Computed values

Compound  Space group  Case  experiment  Theory  Remark  Result
silver chromium disulfide  R3m, #160  -  -  r2SCAN+rVV10, averaged at 300 K  -  mean hole mass 2.03 mₑ
LuNiSn$_{4}$  Cmcm, #63  wavelength: 633, thickness: 10  -  PBEsol, for the best-conducting or the mean polarisation  -  energy of the lowest plasmon for the best-conducting or the mean polarisation 14.16 eV
LuScPtAu  F$\bar{4}$3m, #216  -  -  r2SCAN, for the best-conducting or the mean polarisation  above a zero of ε1 at 2.61 eV that is too damped to count  energy of the lowest plasmon for the best-conducting or the mean polarisation 12.67 eV
Na$_{4}$In$_{2}$F  Cmmm, #65  -  -  DFT (r2SCAN)  -  density 3.48 g/cm³; energy above competing phases 60 meV/atom; cohesive energy 2.36 eV/atom; states at Fermi level 0.22 per eV per atom
ThGaAl  P$\bar{6}$m2, #187  -  -  DFT (r2SCAN)  -  phonon-limited resistivity at 300 K 30.3 μΩ cm
bismuth(III) oxide  R32, #155  -  Bi2O3 (α, monoclinic, P21/c): band gap = 2.8 eV  DFT (r2SCAN)  -  theoretical band gap 1.83 eV
LiCl$_{3}$·2H$_{2}$O  P2/m, #10  -  -  r2SCAN+rVV10  -  theoretical band gap 2.77 eV
NaNbO3  R3c  -  -  r2SCAN+rVV10  -  highest vibration at Γ, without the longitudinal shift 921 cm⁻¹; strongest Raman line between 120 and 400 cm⁻¹ 263 cm⁻¹; scattering efficiency of the strongest Raman line between 120 and 400 cm⁻¹ 1377.3 10⁻⁹ per cm and steradian; scattering efficiency of all the Raman lines between 120 and 400 cm⁻¹, longitudinal ones aside 4841.6 10⁻⁹ per cm and steradian; share of the strongest Raman line between 120 and 400 cm⁻¹ in the spectrum's area 17 %
Th$_{3}$Si$_{3}$PH$_{2}$  P$\bar{6}$2m, #189  -  -  DFT (r2SCAN)  -  volume 19.3 Å³/atom
Sr$_{2}$GaNbO$_{6}$  C2/m, #12  -  -  DD-r2SCANH with spin-orbit coupling  -  excess of the least direct gap over the band gap by DD-r2SCANH 0.00 eV
SrMg$_{4}$Si  Cmcm, #63  -  -  DFT (r2SCAN)  -  density 2.42 g/cm³; energy above competing phases 49 meV/atom; cohesive energy 2.41 eV/atom; states at Fermi level 0.32 per eV per atom
Ba$_{2}$NpS$_{6}$  I$\bar{4}$m2, #119  -  -  the free ion's multiplets  -  free f ion's effective moment at 300 K 3.8 μB